Calculated properties

| Formula | Symmetry | Method | Result |
|---|---|---|---|
| PuSeF | P21/m | r2SCAN | theoretical least direct gap 0.31 eV; theoretical band gap with spin-orbit coupling 0.33 eV |
| NbLiCsF$_6$ | P312 | HSE06 | theoretical least direct gap 2.44 eV |
| In$_3$YSe$_4$ | R-3m | HSE06 | theoretical least direct gap 1.04 eV; theoretical band gap with spin-orbit coupling 0.39 eV |
| Na$_2$Ge$_2$Se$_5$ | Pna2$_1$ | HSE06 | theoretical least direct gap 2.43 eV; theoretical band gap with spin-orbit coupling 2.41 eV |
| Sn$_2$H$_3$CPO$_3$Cl$_2$ | P-1 | HSE06 | theoretical least direct gap 4.46 eV; theoretical band gap with spin-orbit coupling 4.25 eV; theoretical least direct gap with spin-orbit coupling 4.40 eV |
| AgV(SO4)2 | R-3 | HSE06 | theoretical least direct gap 3.49 eV |
| PbRbO$_2$ | P-1 | HSE06 | theoretical least direct gap 2.90 eV; theoretical band gap with spin-orbit coupling 2.74 eV; theoretical least direct gap with spin-orbit coupling 2.91 eV |
| Mg3VCl8 | R-3m | HSE06 | theoretical least direct gap 4.50 eV |